First-principles data

Formula  Symmetry  Method  Magnetic moment [μB per atom]
CoTe3  R-3  r²SCAN  0.41
Zr30LiGe8N10Te4  #10  r²SCAN  0.00
intermetallic La2Ni2Ir  #12  r²SCAN  0.00
zinc nickel oxide Zn2NiO4  #91  r²SCAN+U  0.00
Hf5TiN5  C2/m  r²SCAN  0.00
magnesium palladium titanium oxide Mg16PdTi15O48  #146  r²SCAN  0.00
NiAlF7  P21/c  r²SCAN  0.00
Al4Zr16C13S7  #156  r²SCAN  0.00